| Crystal | Space group | System | Functional | Remark | Result |
|---|---|---|---|---|---|
| trigonal Ti2ZrN3 | P-3m1 | neutral Zr vacancy defect, 24-atom cell, from the pure elements | rSCAN | doubtful: it includes the strain energy of another functional's geometry | defect formation energy 2.75 eV |
| ZrTiN2 | P4/mmm | neutral Zr vacancy, under +1.5% of biaxial strain in the (001) plane, 32-atom cell, from the pure elements | SevenNet-0 (machine-learned potential) | - | defect formation energy 3.51 eV |
| Mn2CoNi | P4/mmm | (110) surface, 6.1 Å film | PW91 | doubtful: it includes the strain energy of another functional's geometry | surface energy 2.37 J/m² |
| monoclinic As2Se3 | C2/m | ultrathin sheet, 1 layer | r2SCAN+D3(BJ) | - | electron affinity 4.34 eV |